| Formula | Symmetry | System | Functional | Remark | Result |
|---|---|---|---|---|---|
| SiH2F* → SiHF* + H* on Ir(211) | - | - | r²SCAN+rVV10//rev-vdW-DF2 | not checked against measurements; a pose with a barely broken bond is lower | ΔE_rxn (species adsorbed separately) -1.56 eV |
| Et2S adsorbed on bare Cu(111) | - | adsorbed without dissociation, 1.14/nm² | r²SCAN+rVV10 | - | adsorbate net charge from Bader analysis 0.04 e; adsorbate-induced work function change -1.58 eV |
| Nb4N5 | I4/m, no. 87 | - | optB88-vdW//rev-vdW-DF2 | not checked against measurements | heat of formation at 298 K from solid niobium and N2 gas at 1 bar, with harmonic phonons -1.235 eV per atom |
| amorphous indium gallium zinc oxide with an atomic ratio of In:Ga:Zn = 1:3:6 | - | O atom (neighbours Zn at 1.88 Å (which has 4 O), Zn at 1.91 Å (4 O), In at 2.13 Å (5 O); 2.81 Å from the defect) at an O vacancy (charge +1; the missing O was bonded to 1 Ga and 3 Zn; nearest metals Zn at 1.8 Å, Zn at 2.1 Å, Zn at 2.3 Å, Ga at 2.7 Å and Zn at 2.9 Å) | HSE06 on r²SCAN geometries | a learned potential made the glass; this form is never the stable one in HSE06 | s-orbital spin population in the atom's PAW sphere 0.006 electrons; atomic p spin population (PAW sphere) 0.042 electrons |
| free-standing α-Al2O3 in the corundum structure (R-3c, (01-12) slab, thickness = 8 cation layers) | - | Miller indices referred to a 4.8 × 4.8 × 13.0 Å cell, 1 NH3 adsorbed per 24 Å² surface cell on each side | r²SCAN+rVV10 | not checked against measurements | mean cation–NH3 bond distance for 1-fold coordinated NH3 at the surface 2.00 Å; average Bader charge of surface NH3 bonded to 1 cation -0.01 e; mean surface M–(μ_3-O) bond distance 1.87 Å; ⟨q_Bader⟩ of surface O_3c -1.65 e; mean surface M–(μ_4-O) bond distance 1.93 Å; ⟨q_Bader⟩ of surface O_4c -1.68 e |
| polar orthorhombic (Pca21) ZrO2 with Sr on 6.25% of the cation sites and compensating vacancies on 3.12% of the O sites, with the dopants filling adjacent cation planes in turn, normal to the polar phase's c axis | - | stress-free, Zr30Sr2O62 cell | r²SCAN+rVV10 | not checked against measurements | calculated bandgap (counting any defect levels) 4.03 eV |
| amorphous InGaZnO4 of low density (4.75 g/cm³) | - | O atom (bonded to 2 Ga and 1 Zn; 2.77 Å from the defect) at an O vacancy holding one H (charge -1; as H on metal; the missing O was bonded to 1 Ga and 3 Zn; nearest metals Ga at 1.7 Å, Zn at 1.8 Å, Zn at 2.1 Å, Ga at 3.7 Å and In at 3.7 Å) | LAK on r²SCAN geometries | such values missed their lab check; a learned potential made the glass; it may ionize in a larger cell; metals trap two of the electrons, and in HSE06 such forms are almost never as stable as charge +1 | C_Q (e²qQ/h) of ¹⁷O -4.64 MHz |
| gas-phase reaction Al(N(CH3)2)2(CH3O) → AlH(N(CH3)2)2 + HCHO | - | - | PBE0-D3(BJ) | the same calculation in ωB97M-V missed its lab check on main-group barriers; the saddle lies below the separated products | ΔH‡(298 K), single step 206.3 kJ mol⁻¹; ΔS‡(298 K, 1 bar), single step -10 J/(mol K) |
| atomic F adsorbate on a free-standing single layer of WSe2 | - | 0.66 adsorbates per nm² | ωB97M-V//r²SCAN+rVV10 | not checked against measurements | adsorption energy, negative when adsorption is favourable -1.15 eV; binding energy relative to ½ F2 (negative = more stable than ½ F2) -0.33 eV |
| gaseous MoI | - | name: molybdenum monoiodide | r²SCAN-D4//ωB97X-D3(BJ) | not checked against measurements; includes a large, rough spin-orbit shift | VIE 8.08 eV; IE_ad 7.83 eV |
| Al-doped, O-deficient anatase TiO2 (2 Al_Ti + 1 V_O in 8 f.u.) | - | lowest arrangement found, (001) film at +2% biaxial strain, space group P-1, the ideal anatase cell's axes a ≤ b | PBEsol on r²SCAN+rVV10 geometries | this method missed its lab check | optical dielectric constant along the a axis 5.40; high-frequency dielectric constant along b 5.38; optical permittivity ε∞ along c 5.44 |
| In-substituted wurtzite AlN (8.33% of all cation sites) with neighboring c-plane cation layers filled one by one | - | mechanically free, Al44In4N48 cell, homogeneous polarity inversion along the layered hexagonal pathway | DFT-r2SCAN | the same calculation in r2SCAN+rVV10 missed its lab check; real films switch at far lower fields | forward-switching intrinsic Ec, from the steepest gradient of the energy–polarization path 34.8 MV/cm; Ec (intrinsic, max. path slope, backward) 34.8 MV/cm |
| (2×1) phase of H-capped Si(001) | - | neutral N atom on Si's site, simulation box cross-sectional area: 2.36 nm2 | r²SCAN+rVV10 | - | change in the cell's outward dipole (with N in the top atomic layer, without that site's H, from the slab with N in the ninth atomic layer) -0.01 e Å |
| reaction Mo((CH3)3CN)2(C2H5)Cl* → Mo((CH3)3CN)2Cl* + C2H5* on Mo(110) | - | - | harmonic transition-state theory on r²SCAN+rVV10//rev-vdW-DF2 | the same calculation in rev-vdW-DF2 missed its lab check on barriers; an earlier saddle may be higher | 300 °C reverse rate constant per site at unit coverages, log10(k/s⁻¹) 6.2 |
| amorphous indium gallium zinc oxide with an atomic ratio of In:Ga:Zn = 3:1:1 | - | O atom (bonded to 2 In and 1 Zn at 1.94 to 2.14 Å), quenched structure 1, no defects | LAK on r²SCAN geometries | such values missed their lab check; a learned potential made the glass | C_Q (e²qQ/h) of ¹⁷O -4.59 MHz |
| Sr (single atom) / free-standing pristine hexagonal SiO2 bilayer | - | - | HSE06+rVV10 on r²SCAN+rVV10 geometries | the same calculation in r2SCAN+rVV10 missed its lab check | maximum binding energy over all sites, relative to the free atom (positive = bound) 0.11 eV; transition-state energy for penetration relative to the free atom 1.64 eV |
| aqueous-phase oxidation of GeH(SiH3)(OH)-SiH3 (a cluster representing SiGe) at the Ge-Si bond by the HO2⁻ ion | - | stepwise oxidative pathway, 1 M etchant, 3 added explicit waters | ωB97M-V/SMD//B3LYP-D4 | this method missed its lab check; ωB97M-V's barriers for Ge and SiGe are far above those from measured etch rates | Gibbs free energy barrier at 25 °C (largest rise from the reactants or any preceding minimum) 34.0 kJ mol⁻¹; log10 of the pseudo-first-order Eyring rate constant per bond in s⁻¹ at 25 °C and 1 mol/L etchant 6.8; log_10 of the per-bond second-order Eyring rate constant (M⁻¹ s⁻¹) at 25 °C in the dilute limit 6.8 |
| Hf0.5Zr0.5O2 in the antipolar Pbca structure with a cation-site Si doping level of 6.25% | - | Hf15Zr15Si2O64 SQS supercell, one configuration, matched to the polar phase's (111) plane at +1% biaxial strain, own lowest-energy orientation | DFT-PBEsol | not checked against measurements; the monoclinic phase is strongly distorted | energy relative to the monoclinic film -0.8 meV per formula unit |
| PtSi(011) surface reaction cyclo[CCH2CHCHCHCHCHCH]* → cyclo[CCH2CCHCHCHCHCH]* + H* (silicon termination, unit cell with b < a < c) | - | - | optB88-vdW//rev-vdW-DF2 | not checked against measurements | ΔE_rxn (species adsorbed separately) 0.35 eV |
| V_N near the Al0.25Ga0.75N/GaN(0001) interface, with the Al0.25Ga0.75N pseudomorphic | - | 6.2 Å into GaN from interface 2, N-face GaN (000-1) / Al0.25Ga0.75N, 4-fold Ga coordination | DFT-r2SCAN | one site in one model; one charge is only metastable; the same calculation in HSE06 missed its lab check | +3/+2 CTL relative to the GaN VBM -0.09 eV; +3/+1 CTL relative to the GaN VBM -0.10 eV; +2/+1 CTL relative to the GaN VBM -0.12 eV; +1/0 CTL relative to the GaN VBM 2.44 eV; 0/-1 CTL relative to the GaN VBM 2.59 eV |
| intermediate in the aqueous cleavage of the Si-Br bond of Si(SiH3)3-Br (a cluster model of silicon after a halogen's etch) by F⁻ | - | 3 further explicit waters, etchant at 1 mol/L, associative path; at this point: adduct | ωB97M-V/SMD//B3LYP-D4 | - | bond order (Wiberg) of the Si–Br linkage to the departing fragment 0.20; intrinsic atomic orbital (IAO) charge on the Si center 0.46 e; IAO partial charge of the leaving bromine atom -0.68 e; Wiberg bond index of the newly formed Si–F bond 0.48 |
| amorphous SiO2 with 4.1 OH groups/nm² | - | N atom (in C6H6N; bonded to H and C, and to Si of the surface) of the adsorbed product of the step OH* + aniline → NHPh* + H2O, adsorbate coverage of 0.69 per nm² | HSE06 ΔSCF on r²SCAN+rVV10 geometries | its lab check passed, but had no case like this; one small patch, and a learned potential made the glass; the surface is metastable, as it has a lower form; the product may have lower forms | N 1s core-electron binding energy (CEBE) from the adsorbate-free substrate's vacuum level on a scale anchored to one measured line 404.61 eV |
| the gas-phase reaction NiF2 → NiF + F | - | - | PBE0-D3(BJ) | - | bond strength as the dissociation enthalpy at T = 298 K 485.4 kJ mol⁻¹; entropy change of the reaction at 298 K and 1 bar 128 J/(mol K) |
| bare buckled-dimer Si(100), p(2×2) cell, following HBr adsorption to 6.8 × 10¹⁴ molecules cm⁻² | - | reaction HBr(g) → HBr(surface, split or whole), periodic surface cell, 1.18 nm² in area | HSE06//r²SCAN+rVV10 | r2SCAN+rVV10 missed its lab check on metals; a rebuilt layer, which a real surface needn't reach | average ΔE of reaction over the coverage range from zero to the present coverage -1.67 eV; mean ΔE_rxn from 5.1 nm⁻² up to this coverage -0.42 eV |
| the gas-phase dissociative electron attachment e⁻ + CH2ClBr → CH2Cl + Br⁻ | - | - | ωB97M-V//ωB97X-D3(BJ) | not checked against measurements | thermochemical threshold Eth(0 K) -0.58 eV |
| wurtzite GaN with In on 33.3% of the cation sites | - | stress-free, one quasi-random Ga32In16N48 cell | DFT-PBEsol | not checked against measurements | open-circuit LA velocity along c, vL^D 7.02 km/s |
| zb-GaN:Y with Y on 50% of cation sites | - | fully relaxed, single Ga24Y24N48 SQS | DFT-PBEsol | not checked against measurements | relative energy with respect to the wurtzite phase 125.6 meV per formula unit |
| single Al adsorbate per surface cell on the Si-terminated (111) surface of fluorite CoSi2 | - | surface termination: first layer 0.77 Å above second layer ((Co)), surface unit cell area 147 Å² | DFT-r2SCAN | not checked against measurements | k∥-conserving fraction of electron reflection 0.85; interband share of electron reflection 0.50 |
| F-decorated O vacancy near the interface of amorphous HfO2 on amorphous In3GaZn2O8 | - | 0.5 Å from interface 2 on the amorphous In3GaZn2O8 side | DFT-HSE06 | one site in one model; the defect moves or rebonds away from this site; a lower structure may be missing; not checked against measurements | binding energy (positive if bound) relative to interstitial F 5.4 Å into the amorphous In3GaZn2O8, Fermi level at the VBM of amorphous In3GaZn2O8 -1.20 eV; binding energy (positive if bound) relative to interstitial F 5.4 Å into the amorphous In3GaZn2O8, Fermi level at mid-gap of amorphous In3GaZn2O8 1.06 eV; binding energy (positive if bound) relative to interstitial F 5.4 Å into the amorphous In3GaZn2O8, Fermi level at the CBM of amorphous In3GaZn2O8 1.59 eV |
| B2 ScCu | Pm-3m | (001) top surface, current along [100], single crystal with fully diffuse surfaces | r²SCAN + a Boltzmann size-effect model | not checked against measurements; its bulk resistivity comes from a calculation that missed its lab check | resistivity of a 5 nm wide square wire at 295 K 33.1 uOhm cm; resistivity of a 10 nm wide square wire at 295 K 27.7 uOhm cm; resistivity of a 20 nm wide square wire at 295 K 25.1 uOhm cm |
| an extra Na atom in organosilicate glass (SiCOH) with one methyl group to three Si | - | charge 0, mean over cells' lowest sites | PBEsol on r²SCAN geometries | not checked against measurements; the glass is a bond-switching model | solution energy with bulk sodium as the reference state 0.86 eV; solution energy relative to a free Na atom -0.29 eV |
| (001)-oriented SrRuO3/P4mm-PbTiO3/SrRuO3 heterostructure with SrO-terminated electrodes under short-circuit boundary conditions | - | 17 cation planes thick, ending in TiO2, cubic perovskite SrRuO3 strained to fit the film, abrupt single-domain model, with Hf in place of all the outermost cations at its top interface, at the bottom electrode | r²SCAN+rVV10 | this method missed its lab check; sensitive to spin; a band edge is near the Fermi level in r2SCAN+rVV10, so carriers may spill into the film; carriers spilled into the film in r2SCAN+rVV10, so barriers and fields reflect a pinned band edge, not the interface; includes any change in the interface's bonding | change in electron Schottky barrier height on polarization reversal (P away from minus toward the electrode) 2.06 eV; switching-induced shift of the electron injection barrier, extrapolated to a thick film (P away from minus toward the electrode) 3.17 eV; effective screening length 0.153 Å |